Within vdW-DF, orthorhombic NbMoRhAl$_{5}$ (space group No. 25) (remark: doubtful: it includes the strain energy of another functional's geometry) is found to have a formation energy from the elements of -0.39 eV/atom.
Within PET-OMAD-S (machine-learned potential), tetragonal LaPdGa$_{5}$ (space group No. 123) is found to have a polycrystalline shear modulus in the Voigt-Reuss-Hill approximation of 39.45 GPa, an E$_{VRH}$ of 101.4 GPa, an elastic constant C$_{11}$ of 141.9 GPa, an elastic constant C$_{12}$ of 31.07 GPa, an elastic constant C$_{13}$ of 56.78 GPa and an elastic constant C$_{33}$ of 136.3 GPa.